orthorhombic Li2BaPb [Pmmn, No. 59] by r²SCAN with spin-orbit coupling -> band gap by r2SCAN with spin-orbit coupling 0.00 eV, topological band gap by r2SCAN 0.00 eV
orthorhombic RbNa2Bi [Pmmn, No. 59] by r²SCAN with spin-orbit coupling -> band gap by r2SCAN with spin-orbit coupling 0.03 eV
antiperovskite Ca3PbO by r²SCAN with spin-orbit coupling -> band gap by r2SCAN with spin-orbit coupling 0.00 eV
chalcopyrite CdSnAs2 [I-42d] by r²SCAN with spin-orbit coupling -> band gap by r2SCAN with spin-orbit coupling 0.00 eV, topological band gap by r2SCAN 0.00 eV